{"compound": "Ta2O5 in non-crystalline form", "system": "reaction Ta-O + NH3 → Ta-NH2 + H-O of one molecule with one Ta-O bond, breaking one 2.04 Å bond, chosen for its low saddle-point energy, between an attacked Ta with 6 O ligands and a leaving O linking 2 Ta at an angle of 110°", "method": "r2SCAN+rVV10", "remark": "barely checked against measurements; a learned potential made the glass; other bonds change too; probably about 0.2 eV too low, to judge by coupled cluster on molecules; the search is unsure in glasses with a metal; the attacked bond doesn't fully break", "transition-state energy (relative to the free gas and the empty glass) [eV]": 0.13}